DFT results

Task: estimate the harmonic transition-state theory on RPBE//rev-vdW-DF2 result for the surface reaction C5H5* → cyclo[CCHCHCHCH]* + H* on NbSi2(10-12) (Si termination).
Answer: log10 of the rate constant of the forward reaction in s⁻¹ at 200 °C 5.7, log10 of the rate constant of the forward reaction in s⁻¹ at 300 °C 7.1 and log10 of the rate constant of the forward reaction in s⁻¹ at 400 °C 8.1

Task: estimate the r²SCAN+rVV10 result for an O atom (in C5O5W; bonded to C; one of 3 alike) of reacted W(CO)6 (split into C5O5W (on Co) and CO (on Co)) on uncovered (0001) face of cobalt (surface coverage 1.19 nm⁻²) (remark: other products may be lower).
Answer: bond length d(O-C) 1.15 Å and height above the topmost non-hydrogen atom of the adsorbate-free surface 3.6 Å

Task: estimate the r²SCAN+rVV10 result for the reaction [C2H3O2]* + Mo(NMe2)4 → NMe2* + [C2H3O2]Mo(NMe2)3 (Mo(NMe2)4 = tetrakis(dimethylamido)molybdenum) at a full inhibitor layer of acetic acid (bound by AcOH + NH2* → C2H3O2* + NH3; 4.3 per nm²), less one molecule per cell, on amorphous Si3N4, surface groups: 4.3 NH2/nm² + 4.3 NH/nm² (1.16 nm² of surface per supercell) (remark: not checked against measurements; an unconfirmed saddle; its edge-sharing tetrahedra may be unusually reactive; one patch of a glass that a learned potential made; the slab has a lower form).
Answer: energy of the transition state with respect to the separated reactants 1.40 eV and activation energy from the adsorbed state 2.21 eV

Q: What does harmonic transition-state theory on RPBE//rev-vdW-DF2 give for SiBrI3(a) → SiBrI2(a) + I(a) on the Si-terminated (112) face of the tetragonal polymorph of WSi2?
A: The log10 of the backward rate constant in site⁻¹ s⁻¹ at 300 °C and unit coverages is 9.5 and the log10 of the reactive uptake coefficient per gas-surface collision at T = 300 °C is 0.0.

Task: estimate the LDA result for a 3-layer stack of InSe in AbbA CaaC AbbA stacking (registry given bottom first, anions in caps, symmetric dual-gate FET doping, electronic T = 300 K, frozen ions) (remark: not checked against measurements).
Answer: carrier fraction in layer 1 (counted from the bottom) at 0.3×10¹³ cm⁻² hole doping 0.26, carrier fraction in layer 2 (counted from the bottom) at 0.3×10¹³ cm⁻² hole doping 0.48, carrier fraction in layer 3 (counted from the bottom) at 0.3×10¹³ cm⁻² hole doping 0.26, fraction of the doped electrons in layer 1 from the bottom at n = 0.3×10¹³ cm⁻² 0.33, fraction of the doped electrons in layer 2 from the bottom at n = 0.3×10¹³ cm⁻² 0.34 and fraction of the doped electrons in layer 3 from the bottom at n = 0.3×10¹³ cm⁻² 0.33

Task: estimate the ωB97M-V//ωB97X-D3(BJ) result for gaseous MoH2Cl3 (name: trichlorodihydridomolybdenum) (remark: not checked against measurements).
Answer: ionisation energy (vertical) 9.14 eV, adiabatic ionisation potential (AIP) for forming the rearranged cation 8.44 eV, electron affinity (adiabatic) 2.70 eV and VDE of the anion 3.43 eV

Task: estimate the r²SCAN+rVV10 result for a short-circuited W(110)/wurtzite AlN(0001)/W(110) capacitor (8 cation planes thick, bcc W strained to fit the film, abrupt single-domain model, polarized from bottom to top, with one N moved from the film's outermost layer into the electrode at the top interface, one per 42 Å², neutral cell, planes counted from the interface that the polarization points away from) (remark: not checked against measurements).
Answer: layer-projected DOS at the Fermi energy, cation layer 7 0.0042 per eV per cation and layer-projected DOS at the Fermi energy, cation layer 8 0.032 per eV per cation

Task: estimate the LAK + Landauer transport result for the (31-44) twin boundary in hcp Zr (remark: the same calculation in r2SCAN missed its lab check; a lower structure may exist; may depend on the cell's size).
Answer: resistance-area product 2.89 fΩ m², R̄ 58.9 % and G/A (Landauer) 0.2039 ×10¹⁵ S/m²